DFT results

FeB₂ [#59], at the lattice parameters of RuB₂ / DFT-HSE06 / calculated VBM–CBM gap 0.00 eV
Si₄GeSn₃ [#8] / DFT-r2SCAN / calculated VBM–CBM gap 0.00 eV